First-principles data

orthorhombic Bi4O4Cl3Br (space group Amm2, No. 38), +3% biaxial strain parallel to (001) by PBE+D3(BJ) => longest distance from Cl to its first shell of neighbours 4.033 Å, strain normal to the (001) plane -4.359 %
MnCl2 (space group C2/m), +2.4% biaxial strain in the (001) plane by rev-vdW-DF2 => longest distance from Cl to its first shell of neighbours 2.549 Å, strain normal to the (001) plane -1.882 %
rokühnite (H4FeO2Cl2), +1.5% biaxial strain parallel to (010) by DFT (PBEsol) => longest distance from Cl to its first shell of neighbours 2.137 Å, strain normal to the (010) plane -1.368 %
orthorhombic Cs2Pb2Cl3Br3 (space group Pmmm, No. 47) by DFT (PBEsol) => longest distance from Cl to its first shell of neighbours 2.795 Å
monoclinic Na3ScCl6 (space group P21/c, No. 14), -2.4% biaxial strain parallel to (001) by DFT (PBE) => longest distance from Cl to its first shell of neighbours 3.031 Å, strain normal to the (001) plane 2.426 %
monoclinic SnCl4 (tetrachlorostannane) (space group P2/c, No. 13), +2.4% biaxial strain parallel to (001) by r²SCAN+D3(BJ) => longest distance from Cl to its first shell of neighbours 2.603 Å, strain normal to the (001) plane -1.039 %
Cs2CdSnBr5Cl (space group Amm2), at 6 GPa by DFT (PBEsol) => longest distance from Cl to its first shell of neighbours 2.592 Å, change in volume -14.62 %
alpha-beryllium dichloride by r²SCAN+D3(BJ) => longest distance from Cl to its first shell of neighbours 2.025 Å